amorphous multicomponent oxide with In, Ga and Zn cations in a mole ratio of 1:1:2, O atom (of a hydroxyl; neighbours Zn at 2.09 Å (which has 4 O), In at 2.16 Å (6 O), In at 2.32 Å (5 O); H at 0.995 Å; 1.0 Å from the defect) at interstitial H (charge +1; as a hydroxyl; nearest metals Zn at 2.5 Å, Zn at 2.5 Å, In at 2.7 Å, In at 2.7 Å and In at 2.7 Å), 1 eV broadening, energy scale calibrated to ZnO's measured peak by r2SCAN with half a core hole (remark: such values missed their lab check; a learned potential made the glass; includes a lasting rearrangement of the glass) => O K-edge onset energy (σ = 0.25 Mb) 533.20 eV, O K-edge absorption centroid position in the 528–548 eV window 539.82 eV, O K-edge NEXAFS peak energy (sole peak) 540.3 eV
alpha-CaF2, Pb substitutional on Ca by r2SCAN => Pb–F nearest-neighbour bond length for charge +2 2.20 angstrom, off-center distance of the Pb dopant, charge state +2 0.00 angstrom, Pb–F nearest-neighbour bond length for charge -2 2.52 angstrom, off-center distance of the Pb dopant, charge state -2 0.37 angstrom, Pb–F nearest-neighbour bond length for charge -3 2.51 angstrom, off-center distance of the Pb dopant, charge state -3 0.73 angstrom